First-principles data

Cu4Ge2Se5S in P1, triclinic by SevenNet-0+D3(BJ) (machine-learned potential) => speed of sound (shear waves, polycrystal) 1.633 km/s, Debye temperature ΘD from the average sound velocity 200.5 K